Calculated properties

orthorhombic ordered NaTa0.5Nb0.5O3 (space group Pmm2) by PBE (remark: doubtful: it includes the strain energy of another functional's geometry) => formation energy from the elements -2.6 eV atom⁻¹
tetragonal Hf2TiN3 (space group I4/mmm) by PBE => formation energy from the elements -1.7 eV atom⁻¹
orthorhombic HfGeSi2O8 (space group Cmm2) by PBE => directionally averaged hole effective mass (harmonic mean) 1.742 m0
orthorhombic B3P2Sb (space group Cmc21) by r2SCAN => D_calc 4.393 g/cm3, average nearest-neighbor distance 1.998 angstrom, a 3.348 angstrom, lattice constant b 17.53 angstrom, cell parameter along the c axis 5.569 angstrom, Sb-site bond length averaged over the 4 nearest neighbours 2.221 angstrom